Calculated properties

Calculations on Mg-site Re in ordered Mg$_{0.75}$Cd$_{0.25}$Te in P$\bar{4}$3m, cubic (ordered phase of the alloy) with r²SCAN+rVV10 (remark: this charge state isn't settled) yield a nearest-neighbour distance d$_{NN}$ of Re (neighbour: Te), charge +3 of 2.58 angstrom, a displacement of Re from the lattice site in charge state +3 of 0.02 angstrom, a nearest-neighbour distance d$_{NN}$ of Re (neighbour: Te), charge +2 of 2.60 angstrom, a displacement of Re from the lattice site in charge state +2 of 0.01 angstrom, a nearest-neighbour distance d$_{NN}$ of Re (neighbour: Te), charge +1 of 2.62 angstrom and a displacement of Re from the lattice site in charge state +1 of 0.01 angstrom.

With r²SCAN+rVV10, we obtain for Bi-site Re in rhombohedral Bi$_2$Te$_3$ in R$\bar{3}$m, rhombohedral a nearest-neighbour distance d$_{NN}$ of Re (neighbour: Te), charge +1 of 2.75 angstrom, a displacement of Re from the lattice site in charge state +1 of 0.25 angstrom, a nearest-neighbour distance d$_{NN}$ of Re (neighbour: Te), charge 0 of 2.73 angstrom and a displacement of Re from the lattice site in charge state 0 of 0.26 angstrom.